The reaction SiHCl3(g) → SiHCl2* + Cl* (dissociative adsorption; the two halves go to the two atoms of one dimer) at whichever two nearby dimer atoms give the lowest path (bare Si and bare Si) on clean Si(001)-2×1, strained by −3.0% in its plane (2.22 nm² cell) was studied in rev-vdW-DF2//r2SCAN+rVV10 (remark: r2SCAN+rVV10 missed its lab check on barriers), where its Ea from the adsorbed state equals 0.21 eV, its saddle-point energy relative to the separated reactants equals -0.20 eV, its reverse activation barrier Ea(rev) equals 2.05 eV and its ΔE‡_overall, largest rise from any state to a subsequent one equals 0.21 eV.

The reaction O-H* + HfCl4 → O-HfCl3* + HCl (first ligand exchange) on hydroxylated rutile SnO2 (110) surface with terminal and bridging OH densities of 4.7 and 4.7 nm⁻² respectively (1.29 nm² cell) was studied in HSE06-D3(BJ)//r2SCAN+rVV10 (remark: r2SCAN+rVV10 missed its lab check on barriers; a higher saddle may lie on the way; a more strongly bound state lies off this path; sensitive to the slab's thickness), where its Ea from the adsorbed state equals 0.70 eV and its overall energy barrier including desorption (largest rise from any state to a later one) equals 0.96 eV.

The reaction MoCl5 → MoCl4* + Cl* at a full inhibitor layer of hexanethiol (bound by HexSH + OH* → C6H13S* + H2O; 4.5 per nm²) on a-Al2O3 slab with 7.2 surface OH per nm² (1.11 nm² cell) was studied in HSE06-D3(BJ)//r2SCAN+rVV10 (remark: not checked against measurements; a higher saddle may lie on the way; a surface atom is drawn up, over an unknown barrier; an unconfirmed saddle; its electronic state is in doubt; one patch of a glass that a learned potential made; the slab has a lower form), where its activation barrier relative to the adsorbed state equals 1.54 eV.

The reaction pyridine → C5H4N* + H* (by C-H scission) on bare (111) face of platinum (1.07 nm² cell) was studied in r2SCAN+rVV10 (remark: this method missed its lab check on barriers; its electronic state is in doubt), where its activation barrier relative to the adsorbed state equals 1.06 eV and its ETS − E(separated reactants) equals -1.03 eV.